wurtzite GaN [P63mc], Mg on Ga's site next to a vacancy of N, charge +1, spin 1/2, about Cs symmetry, nucleus: Ga with 4 N at 1.93 to 1.98 Å, 3.06 Å from the atom with the most spin, mean of 2 alike, the higher in isotropic coupling's size of 2 such by DD-PBE0 on HSE06 geometries (remark: this charge is never the stable one) -> CQ(⁶⁹Ga) 12.0 MHz, spin density integrated over the atom's Voronoi cell 0.004 electrons
bare C54-phase TiSi₂(001), C atom (bonded to 3 H and C; one of 4 alike) of intact adsorbed SiH2(NEt2)2, adsorbed at a surface density of 0.64 × 10¹⁴ per cm² by r²SCAN ΔSCF on r²SCAN+rVV10 geometries (remark: its lab check passed, but had no case like this; the thin slab distorts; the surface is metastable, as it has a lower form; partly dissociated, with a bond stretched by over 18%) -> Fermi-referenced C 1s XPS binding energy calibrated to a single measured peak 285.00 eV
amorphous SiO2 with 4.1 OH per nm², Cl atom (bonded to Nb; Cl-Nb 2.33 Å; one of 4 alike) of intact adsorbed NbCl5, coverage 0.69 per nm² by HSE06 ΔSCF on r²SCAN+rVV10 geometries (remark: not checked against measurements; one small patch, and a learned potential made the glass; the surface is metastable, as it has a lower form) -> Cl 2p3/2 core-level binding energy shift ΔEB referenced to Cl in the 2.32 Å Cl–Nb bond of the free NbCl₅ molecule -0.95 eV
an isolated pair of neutral As atoms, lowest electronic state found, classical scattering by the repulsive part of the potential, As striking As at rest, by laboratory energy by scalar-relativistic r²SCAN (remark: not checked against measurements) -> nuclear stopping cross-section Sn(E) at E = 200 eV 391 eV Å², nuclear stopping cross-section Sn(E) at E = 600 eV 731 eV Å², nuclear stopping cross-section Sn(E) at E = 2000 eV 1370 eV Å², nuclear stopping cross-section Sn(E) at E = 6000 eV 2130 eV Å²
reaction RhH(PF3)4(g) + Al(CH3)3(g) → RhAl(s) + 4 PF3(g) + C2H6(g) + CH4(g) by ωB97M-V with measured sublimation enthalpies and rev-vdW-DF2's formation energy of the solid (remark: this method missed its lab check) -> ΔH(298 K) of reaction -1.61 eV
monoclinic HfO₂ [P2₁/c], ruthenium-for-hafnium substitution (Ru_Hf), defect charge of -2 by r2SCAN (remark: such values missed their lab check) -> initial-state O 1s core-level binding energy shift relative to the pristine crystal for an atom 2.0 Å from the defect center -0.35 eV, initial-state O 1s core-level binding-energy shift relative to the perfect crystal (single atom 2.1 Å from the defect center, lower value of the 2 inequivalent sites at that distance) -0.62 eV, initial-state O 1s core-level shift (CLS, binding-energy scale) from pristine bulk for one atom in the shell 2.1 Å from the defect center, higher in value of the shell's 2 site classes -0.18 eV, initial-state O 1s core-level binding energy shift relative to the pristine crystal for an atom 2.2 Å from the defect center -0.33 eV, initial-state O 1s core-level binding-energy shift relative to the perfect crystal (single atom 2.3 Å from the defect center, lower value of the 2 inequivalent sites at that distance) -0.72 eV, initial-state O 1s core-level shift (CLS, binding-energy scale) from pristine bulk for one atom in the shell 2.3 Å from the defect center, higher in value of the shell's 2 site classes -0.58 eV
zinc-blende ZnS [F-43m], vacancy of S next to interstitial H, in its lowest form at each charge by r2SCAN (remark: not checked against measurements) -> minimum eigenvalue of the elastic dipole tensor P(q = +1), electron chemical potential at the VBM (positive for a defect that expands the host) -3.0 eV, second-largest principal value of the elastic dipole tensor Pij at q = +1 with the Fermi level at the valence band edge (positive sign for expansion) 2.6 eV, P_max(q = +1, EF = E_VBM), largest eigenvalue of the elastic dipole tensor (positive = expansion) 3.4 eV
amorphous InGaZnO₄ cooled from the melt at 270 K/ps, O atom (bonded to 2 In and 1 Zn; 3.63 Å from the defect) at an O vacancy holding one H (charge +1; as H on metal; the missing O was bonded to 2 In and 1 Zn; nearest metals Zn at 1.9 Å, In at 2.1 Å, In at 2.3 Å, Ga at 3.2 Å and Ga at 3.3 Å) by r2SCAN (remark: such values missed their lab check; a learned potential made the glass) -> ¹⁷O QCC (C_Q) 3.64 MHz, asymmetry parameter of the nuclear quadrupole interaction 0.37